compound	theory	remark	result
hexagonal zinc oxide (11$\bar{2}$0) deposited on kesterite-type CZTS(100)	r2SCAN+rVV10	-	work of separation 0.957 J/m²; shortest distance across 1.96 Å; interface dipole 0.361 eV
zirconia(100) (polar orthorhombic hafnia type) with a lead(111) overlayer	r2SCAN+rVV10	this method failed a lab check: a work of adhesion's change between two substrates	work of separation 0.400 J/m²; work of adhesion (at most twice the metal's surface energy) 0.398 J/m²; contact angle 98.4 degrees
P42/mnm MgH2(110) on C2/m Ga2O3(100)	r2SCAN+rVV10	-	work of separation 0.740 J/m²; shortest distance across 1.65 Å; interface dipole 0.459 eV
monoclinic Ta$_{2}$Te$_{3}$(20$\bar{1}$) deposited on α-W(110)	r2SCAN+rVV10	-	work of separation 1.53 J/m²; shortest distance across 2.67 Å; contact potential -0.266 eV
face-centered cubic silver(110) deposited on rhombohedral Sb$_{2}$TeSe$_{2}$(0001)	r2SCAN+rVV10	this method failed a lab check: work of separation	work of separation 0.803 J/m²
monoclinic HgCdO$_{2}$(100) deposited on cubic silicon(111)	r2SCAN+rVV10	-	work of separation 2.77 J/m²; shortest distance across 1.63 Å; interface dipole 0.242 eV
tetragonal rubidium tetrafluoroaluminate (001) deposited on monoclinic indium tantalate (010)	r2SCAN+rVV10	-	work of separation 0.254 J/m²; shortest distance across 3.00 Å; interface dipole -0.318 eV
rutile-structured tin dioxide (110) with a molybdenum(110) overlayer	r2SCAN+rVV10	this method failed a lab check: a work of adhesion's change between two substrates	work of separation 2.64 J/m²; work of adhesion (at most twice the metal's surface energy) 2.64 J/m²; contact angle 102 degrees
tetragonal Cu$_{2}$HgSiTe$_{4}$(110) deposited on cubic barium stannate (110), fit 3	r2SCAN+rVV10	-	work of separation 0.832 J/m²; shortest distance across 1.88 Å; interface dipole 0.0157 eV
Ti-ended 211 MAX-structured Ti$_{2}$AlN(0001) with a sodium(110) overlayer	r2SCAN+rVV10	-	work of separation 1.41 J/m²; work of adhesion (at most twice the metal's surface energy) 0.526 J/m²; contact angle 0 degrees; spacing 2.85 Å
cubic MgPd(100) deposited on tetragonal tribarium silicate (001)	r2SCAN+rVV10	this method failed a lab check: work of separation	work of separation 1.01 J/m²
rhombohedral calcium carbonate (10$\bar{1}$4) deposited on rhombohedral KNdS$_{2}$(10$\bar{1}$1)	r2SCAN+rVV10	-	work of separation 0.568 J/m²; shortest distance across 2.51 Å; interface dipole 0.0606 eV
hexagonal close-packed osmium(10$\bar{1}$0) deposited on cubic titanium carbide (100)	r2SCAN+rVV10	-	work of separation 3.93 J/m²; shortest distance across 2.01 Å; contact potential 0.571 eV
orthorhombic lanthanum yttrium oxide (110) deposited on hexagonal zinc oxide (11$\bar{2}$0)	r2SCAN+rVV10	-	work of separation 1.68 J/m²; shortest distance across 1.91 Å; interface dipole -1.88 eV
cubic YMg(100) deposited on fcc copper(100)	r2SCAN+rVV10	-	work of separation 2.66 J/m²; shortest distance across 2.59 Å; contact potential -1.52 eV
P63/mmc Li3As(0001) on R-3m Sb2Te3(0001)	r2SCAN+rVV10	-	work of separation 0.470 J/m²; shortest distance across 3.13 Å; interface dipole -1.23 eV